{"formula": "Sc₅Se₄S", "sg": "I4/m", "xc": "r2SCAN, for the best-conducting or the mean polarisation", "ħω_p of the lowest plasmon (most conductive polarisation or polarisation average) [eV]": 2.30}
{"formula": "niobium chromium germanide (NbCrGe)", "sg": "P6̄2m", "xc": "r2SCAN+rVV10, for the best-conducting or the mean polarisation", "remark": "above a zero of ε1 at 0.49 eV that is too damped to count", "ħω_p of the lowest plasmon (most conductive polarisation or polarisation average) [eV]": 20.15}
{"formula": "Y₃MgAl intermetallic", "sg": "Cmcm", "xc": "r2SCAN, for the best-conducting or the mean polarisation", "remark": "above a zero of ε1 at 0.45 eV that is too damped to count", "ħω_p of the lowest plasmon (most conductive polarisation or polarisation average) [eV]": 12.43}
{"formula": "MnCo5Ga2", "sg": "I4/mmm", "xc": "r2SCAN, for the best-conducting or the mean polarisation", "remark": "above a zero of ε1 at 2.86 eV that is too damped to count", "ħω_p of the lowest plasmon (most conductive polarisation or polarisation average) [eV]": 16.42}
{"formula": "yttrium bismuth telluride (Y₃Bi₂Te)", "sg": "P3̄m1", "xc": "r2SCAN+rVV10, for the best-conducting or the mean polarisation", "remark": "above a zero of ε1 at 0.98 eV that is too damped to count", "ħω_p of the lowest plasmon (most conductive polarisation or polarisation average) [eV]": 15.25}
{"formula": "NiZr2N2", "sg": "I4/mmm", "xc": "r2SCAN, for the best-conducting or the mean polarisation", "remark": "above a zero of ε1 at 1.77 eV that is too damped to count", "ħω_p of the lowest plasmon (most conductive polarisation or polarisation average) [eV]": 16.08}
{"formula": "MnAl₂ intermetallic", "sg": "I4/mmm", "xc": "r2SCAN, for the best-conducting or the mean polarisation", "remark": "above a zero of ε1 at 1.76 eV that is too damped to count", "ħω_p of the lowest plasmon (most conductive polarisation or polarisation average) [eV]": 18.04}
{"formula": "strontium niobium oxide (Sr₂NbO₄)", "sg": "I4/mmm", "xc": "r2SCAN, for the best-conducting or the mean polarisation", "ħω_p of the lowest plasmon (most conductive polarisation or polarisation average) [eV]": 1.73}
{"formula": "lanthanum platinum aluminum silicide (La₂Pt₄AlSi₃)", "sg": "P4̄m2", "xc": "r2SCAN, for the best-conducting or the mean polarisation", "remark": "above a zero of ε1 at 2.08 eV that is too damped to count", "ħω_p of the lowest plasmon (most conductive polarisation or polarisation average) [eV]": 15.62}
{"formula": "La₃Pt₄In₇ intermetallic", "sg": "C2/m", "xc": "r2SCAN, for the best-conducting or the mean polarisation", "remark": "above a zero of ε1 at 4.25 eV that is too damped to count", "ħω_p of the lowest plasmon (most conductive polarisation or polarisation average) [eV]": 12.33}
{"formula": "Ti₄ZnBi₂ intermetallic", "sg": "I4/mcm", "case": "wavelength: 555, thickness: 200", "xc": "PBEsol, for the best-conducting or the mean polarisation", "remark": "above a zero of ε1 at 1.03 eV that is too damped to count", "ħω_p of the lowest plasmon (most conductive polarisation or polarisation average) [eV]": 16.23}
{"formula": "La₂CCl", "sg": "R3̄m", "xc": "r2SCAN, for the best-conducting or the mean polarisation", "remark": "above a zero of ε1 at 1.47 eV that is too damped to count", "ħω_p of the lowest plasmon (most conductive polarisation or polarisation average) [eV]": 11.34}
{"formula": "La₃SiN", "sg": "Pnma", "case": "wavelength: 1550, thickness: 10", "xc": "PBEsol, for the best-conducting or the mean polarisation", "remark": "above a zero of ε1 at 1.18 eV that is too damped to count", "ħω_p of the lowest plasmon (most conductive polarisation or polarisation average) [eV]": 11.53}
{"formula": "Fe2Co3Si", "sg": "Cmmm", "xc": "r2SCAN, for the best-conducting or the mean polarisation", "remark": "above a zero of ε1 at 1.20 eV that is too damped to count", "ħω_p of the lowest plasmon (most conductive polarisation or polarisation average) [eV]": 18.13}
{"formula": "TiW₄ intermetallic", "sg": "R3̄m", "xc": "r2SCAN, for the best-conducting or the mean polarisation", "remark": "above a zero of ε1 at 2.05 eV that is too damped to count", "ħω_p of the lowest plasmon (most conductive polarisation or polarisation average) [eV]": 15.88}
{"formula": "3R-NbS₂", "sg": "R3m", "case": "wavelength: 633, thickness: 10", "xc": "r2SCAN, for the best-conducting or the mean polarisation", "ħω_p of the lowest plasmon (most conductive polarisation or polarisation average) [eV]": 1.04, "interband onset energy (interband ε₂ = 1, best-conducting or average polarisation) [eV]": 0.74}
{"formula": "Hf₅TaFe₆ intermetallic", "sg": "Cmmm", "xc": "r2SCAN, for the best-conducting or the mean polarisation", "remark": "above a zero of ε1 at 0.87 eV that is too damped to count", "ħω_p of the lowest plasmon (most conductive polarisation or polarisation average) [eV]": 19.95}
{"formula": "rock-salt ZrN", "xc": "r2SCAN, for the best-conducting or the mean polarisation", "ħω_p of the lowest plasmon (most conductive polarisation or polarisation average) [eV]": 3.24}
{"formula": "hafnium niobium nitride (Hf₅NbN₆)", "sg": "C2/m", "xc": "r2SCAN, for the best-conducting or the mean polarisation", "remark": "above a zero of ε1 at 0.61 eV that is too damped to count", "ħω_p of the lowest plasmon (most conductive polarisation or polarisation average) [eV]": 3.69}
{"formula": "TiTaMo", "sg": "C2/m", "xc": "r2SCAN, for the best-conducting or the mean polarisation", "remark": "above a zero of ε1 at 2.34 eV that is too damped to count", "ħω_p of the lowest plasmon (most conductive polarisation or polarisation average) [eV]": 10.32}
{"formula": "Hf₂GeSi", "sg": "Amm2", "xc": "r2SCAN, for the best-conducting or the mean polarisation", "remark": "above a zero of ε1 at 1.57 eV that is too damped to count", "ħω_p of the lowest plasmon (most conductive polarisation or polarisation average) [eV]": 18.92}
{"formula": "Ti₄CN", "sg": "P2₁/c", "xc": "r2SCAN+rVV10, for the best-conducting or the mean polarisation", "remark": "above a zero of ε1 at 1.58 eV that is too damped to count", "ħω_p of the lowest plasmon (most conductive polarisation or polarisation average) [eV]": 15.14}
{"formula": "Hf2S", "sg": "P63/mmc", "xc": "r2SCAN, for the best-conducting or the mean polarisation", "remark": "above a zero of ε1 at 0.55 eV that is too damped to count", "ħω_p of the lowest plasmon (most conductive polarisation or polarisation average) [eV]": 19.60}
{"formula": "A15 V₃Pt", "sg": "Pm3̄n", "case": "wavelength: 633, thickness: 10", "xc": "r2SCAN, for the best-conducting or the mean polarisation", "remark": "above a zero of ε1 at 0.36 eV that is too damped to count", "ħω_p of the lowest plasmon (most conductive polarisation or polarisation average) [eV]": 11.19}